Calculated properties

Task: estimate the HSE06+D3 result for Bi2Te3 (bismuth(III) telluride) in R-3m.
Answer: calculated least direct gap 0.63 eV, density 8.21 g/cm³ and energy above competing phases -59 meV/atom
Experiment gives it a smallest direct gap of 0.18 eV and a density of 7.815 g/cm³ (tellurobismuthite).

Q: What does r2SCAN give for Ti4O3N in Pm-3m?
A: The contrast of the reflectance between polarisations at 633 nm is 0 points, the mean ε2 of the transitions between bands from 800 to 2500 nm is 32.7, the mean absorption of a small sphere in water from 700 to 1350 nm is 2.5 μm² per μm³ and the mean absorption of a small sphere in water from 400 to 700 nm is 27.8 μm² per μm³.

Task: estimate the r²SCAN+rVV10 result for Cs8Rb3O4 in P-3m1.
Answer: calculated band gap 0.0 eV

Task: estimate the DD-r²SCANH with spin-orbit coupling result for NaYO2 (sodium yttrium oxide) in R-3m.
Answer: calculated band gap 7.6 eV

Task: estimate the HSE06 result for Cr2S3 (dichromium trisulfide) in R-3c.
Answer: calculated band gap 1.5 eV
In experiments on Cr2S3 (phase not stated), the band gap is 0.9 eV (n-type).

Q: What does r²SCANh give for Nb2V4O9 in P-3c1?
A: The volume is 11 Å³/atom.

Task: estimate the r²SCAN+rVV10 result for NaAuGa2Te4 in I-4.
Answer: magnetic moment 0.0 μB/atom

Task: estimate the Boltzmann equation in r²SCAN result for LaPtTaO6 in P312 (temperature: 300).
Answer: mean lattice thermal conductivity in r2SCAN at 300 K 3.8 W/(m K), lattice thermal conductivity in its worst direction at 300 K by the Boltzmann equation in r2SCAN 3.33 W/(m K), ratio of the best direction's lattice thermal conductivity to the worst's at 300 K by the Boltzmann equation in r2SCAN 1.20, mean width of the phonons, as a share of their frequency, at 300 K by the Boltzmann equation in r2SCAN 2.01 % and share of the lattice thermal conductivity that is tunnelling between modes at 300 K by the Boltzmann equation in r2SCAN 5.79 %

Task: estimate the r²SCAN+rVV10 result for Se8S in C2.
Answer: density 4.61 g/cm³, energy above competing phases 12 meV/atom and cohesive energy 2.73 eV/atom

Task: estimate the HSE06 result for ZnAl2Te4 (zinc aluminum telluride) in I-42m.
Answer: formation energy -0.6 eV/atom

Task: estimate the r2SCAN result for TaVMnCo2NiSb3 in Cm.
Answer: largest atomic moment 4.05 μB, magnetisation 0.46 T, size of the spin polarisation at Fermi level 100 % and lead of parallel spins over the best other order 32 meV per magnetic atom

Task: estimate the HSE06 result for CuAuSiTe3 in Cm.
Answer: calculated band gap 0.8 eV